{"compound": "Nb2N", "space_group": "P-31m", "system": "dissolved Al, rich limits set by the pure elements or spontaneous vacancies, ignoring other compounds", "method": "DFT-r2SCAN", "remark": "not checked against measurements", "equilibrium E_a for interstitial diffusion from the ground-state site, Nb-rich [eV]": 5.52, "equilibrium E_a for interstitial diffusion from the ground-state site, N-rich [eV]": 7.10}
{"compound": "polar orthorhombic (Pca21) ZrO2 with Sn on 25% of the cation sites", "system": "fully relaxed, one Zr24Sn8O64 special quasirandom structure (SQS), single-domain, x_1 along the long axis and x_3 along P, with P referenced to fluorite", "method": "DFT (LDA)", "remark": "not checked against measurements", "piezoelectric coefficient e33 [C m⁻²]": -2.76, "piezoelectric coefficient e31 [C m⁻²]": -3.35, "piezoelectric coefficient e32 [C m⁻²]": -2.33, "piezoelectric coefficient e15 [C m⁻²]": -0.46, "piezoelectric coefficient e24 [C m⁻²]": 0.39}
{"compound": "low-density amorphous InGaZnO4 (5.53 g/cm³)", "system": "O atom (bonded to 2 In and 2 Zn; 3.33 Å from the defect) at an O vacancy holding two H (charge +2; as one H on metal and a hydroxyl; the missing O was bonded to 1 In, 1 Ga and 1 Zn; nearest metals Zn at 1.9 Å, In at 2.1 Å, Ga at 2.7 Å, Zn at 3.4 Å and Zn at 3.4 Å)", "method": "LAK on r²SCAN geometries", "remark": "such values missed their lab check; a learned potential made the glass", "¹⁷O quadrupole coupling C_Q (eQV_zz/h) [MHz]": -1.73}
{"compound": "inward diffusion of N at the Rh(100) surface", "system": "1.7 N atoms/nm², from its most stable site up to 2.15 Å deep to that 2.15 to 4.3 Å deep", "method": "rev-vdW-DF2 + harmonic transition-state theory", "log10 of the rate coefficient in 1/s at 200 °C": -7.8, "log10 of the rate coefficient in 1/s at 300 °C": -4.2, "log10 of the rate coefficient in 1/s at 400 °C": -1.6}
{"compound": "reduced-density amorphous SiO2", "system": "one H2O molecule, at one supercell's bottleneck, with a closest H–O contact of 2.51 Å and its centre 3.04 Å from the nearest atom of the empty host", "method": "rev-vdW-DF2 on r²SCAN+rVV10 geometries", "remark": "not checked against measurements; the glass is a bond-switching model; one of the path's saddles is unconfirmed, so the barrier may be too low; a lower path may be missing", "bottleneck energy of the easiest permeation path through the glass, relative to the permeant in vacuum [eV]": -0.26, "diffusion activation energy E_D (maximum along the most favourable pathway through the glass, measured from the most stable site) [eV]": 0.24}
{"compound": "PbTiO3(001) thin-film capacitor (polar tetragonal P4mm phase) with TiN(001) electrodes at zero bias (short circuit)", "system": "16 cation planes thick, ending in TiO2 below and PbO above, rock-salt TiN strained to fit the film, abrupt single-domain model, polarized toward the top interface, planes counted from the interface that the polarization points away from", "method": "r²SCAN+rVV10", "remark": "not checked against measurements; the electrode is strained by up to 8.1%", "out-of-plane polar displacement of cations relative to anions in cation layer 7 [Å]": 0.34, "out-of-plane polar displacement of cations relative to anions in cation layer 8 [Å]": 0.45, "out-of-plane polar displacement of cations relative to anions in cation layer 9 [Å]": 0.33, "out-of-plane polar displacement of cations relative to anions in cation layer 10 [Å]": 0.43, "out-of-plane polar displacement of cations relative to anions in cation layer 11 [Å]": 0.31, "out-of-plane polar displacement of cations relative to anions in cation layer 12 [Å]": 0.40}
{"compound": "4H-SiC", "system": "O in an interstitial position neighboring O in an interstitial position (O_{i}–O_{i}), 4H polytype, charge -1, spin 1/2, about C1 symmetry, nucleus: Si with 2 O at 1.63 to 1.75 Å and 3 C at 1.87 to 1.95 Å, 1.95 Å from the atom with the most spin", "method": "DFT-HSE06", "remark": "this charge is never the stable one", "spin density integrated over the atom's Voronoi cell [electrons]": 0.015, "N_s↑ − N_s↓ in the atom's PAW sphere [electrons]": -0.002, "atomic p spin population ρ_p (PAW sphere) [electrons]": 0.007, "d-orbital spin population in the atom's PAW sphere [electrons]": 0.008}
{"compound": "N adsorbed on clean Cu(110), coverage 11.2 nm⁻²", "system": "reaction N(g) → N(surface), 0.72 nm² surface cell", "method": "r²SCAN+rVV10", "remark": "this method missed its lab check; a rebuilt layer, which a real surface needn't reach", "mean ΔE_rxn from zero up to this coverage [eV]": -4.28}
{"compound": "wurtzite GaN containing 50 at.% erbium relative to total cations", "system": "0 GPa, Ga24Er24N48 quasirandom supercell, single configuration", "method": "HSE06 on r²SCAN+rVV10 geometries", "remark": "this method missed its lab check; 4f levels left out", "calculated VBM–CBM gap (counting any defect levels) [eV]": 2.97}
{"compound": "hydroxylated monoclinic ZrO2(-111) with 4.5 bridging OH nm⁻²", "system": "reaction C4H12NOSi* + H2O → C4H13NOSi + OH* at a full inhibitor layer of bis(dimethylamino)dimethylsilane (bound by SiMe2(NMe2)2 + H* → SiC4H12N* + C2H7N; 2.3 per nm²), lateral cell area 1.33 nm², under 10 Pa of gas", "method": "transition-state theory on r²SCAN+rVV10", "remark": "this method missed its lab check on layers' densities and losses; a higher saddle may lie on the way", "base-10 logarithm of the per-site net rate in s⁻¹ at 150 °C, assuming no competing reactions": -5.2, "base-10 logarithm of the per-site net rate in s⁻¹ at 250 °C, assuming no competing reactions": -3.9, "base-10 logarithm of the per-site net rate in s⁻¹ at 350 °C, assuming no competing reactions": -3.2, "base-10 logarithm of the per-site net rate in s⁻¹ at 450 °C, assuming no competing reactions": -2.6}
{"compound": "Al3Lu", "space_group": "Pm-3m", "system": "Cl on Al's site", "method": "RPBE", "remark": "not checked against measurements", "E_f − E_f,min for Cl sites, Al-rich limit bounded by zero native defect formation energy [eV]": 0.49, "E_f − E_f,min for Cl sites, Lu-rich limit bounded by zero native defect formation energy [eV]": 0.00, "ΔE_f relative to the most stable Cl site (midpoint chemical potentials) [eV]": 0.00}
{"compound": "a-InZnO (In:Zn = 1:3)", "system": "O atom (of a hydroxyl; neighbours Zn at 1.97 Å (which has 5 O), In at 2.10 Å (6 O); H at 1.011 Å; 1.01 Å from the defect) at interstitial H (charge +1; as a hydroxyl; nearest metals Zn at 2.3 Å, In at 2.5 Å, Zn at 2.7 Å, Zn at 2.7 Å and Zn at 2.8 Å)", "method": "HSE06 on r²SCAN geometries", "remark": "such values missed their lab check; a learned potential made the glass; includes a lasting rearrangement of the glass", "¹⁷O quadrupole coupling C_Q (eQV_zz/h) [MHz]": -3.71, "quadrupolar asymmetry parameter η_Q": 0.70}